Formula	Case	Method	Remark	log10(k_max / s⁻¹) at 300 °C in 100 Pa N2, with k_max an upper bound on the rate constant
gas-phase reaction Sc(Me-amd)Cp2 → Sc(CH3)Cp2 + CH3NCNCH3	Me-amd: N,N'-dimethylacetamidinate	transition-state theory on ωB97M-V//PBE0-D3(BJ) with Lindemann falloff	this method missed its lab check on main-group rates; the saddle lies below the separated products; a bond opens before this saddle, over an unknown barrier	-9.5
gas-phase reaction CH3N(CH3)CHO → CH3N(CH3)CO + H	-	a collision-limit estimate on ωB97M-V//PBE0-D3(BJ) with Lindemann falloff	not checked against measurements	-18.9
the gas-phase reaction Ta(CH3)3Cl2 → Ta(CH3)2Cl2 + CH3	-	a collision-limit estimate on PBE0-D3(BJ) with Lindemann falloff	not checked against measurements	-3.2
gas-phase reaction Ti(C6H6)2 → Ti(C6H6) + C6H6	-	a collision-limit estimate on ωB97M(2)//PBE0-D3(BJ) with Lindemann falloff	not checked against measurements; far from the other functionals; a ground state's spin is unsure; the products need a change of spin	-11.7
gas-phase reaction RhH(PF3)4 → Rh(PF3)4 + H	-	a collision-limit estimate on r2SCAN-D4//PBE0-D3(BJ) with Lindemann falloff	not checked against measurements	-10.4
gas-phase reaction CoCl2 → CoCl + Cl	-	a collision-limit estimate on PBE0-D3(BJ) with Lindemann falloff	not checked against measurements	-26.6
gas-phase reaction CHCF → CHC + F	-	a collision-limit estimate on CCSD(T)//PBE0-D3(BJ) with Lindemann falloff	not checked against measurements	-34.8
gas-phase reaction SiI3OH → SiI2OH + I	-	a collision-limit estimate on ωB97M-V//PBE0-D3(BJ) with Lindemann falloff	not checked against measurements	-9.0
gas-phase reaction CH3CH(CH3)OH → CH3CHOH + CH3	-	a collision-limit estimate on CCSD(T)//PBE0-D3(BJ) with Lindemann falloff	not checked against measurements	-13.7
the gas-phase reaction SiH3OCH(CH3)2 → SiH3OCHCH3 + CH3	-	a collision-limit estimate on PBE0-D3(BJ) with Lindemann falloff	not checked against measurements	-12.6
the gas-phase reaction C6H6 → cyclo[CCHCHCHCHCH] + H	-	a collision-limit estimate on ωB97M(2)//PBE0-D3(BJ) with Lindemann falloff	not checked against measurements	-25.6
the gas-phase reaction Mo((CH3)3CN)2(N(CH3)2)2 → Mo((CH3)3CN)(N(CH3)2)2 + (CH3)3CN	-	a collision-limit estimate on r2SCAN-D4//PBE0-D3(BJ) with Lindemann falloff	not checked against measurements; a ground state's spin is unsure; a species has a lower, rearranged form; the products need a change of spin	-23.6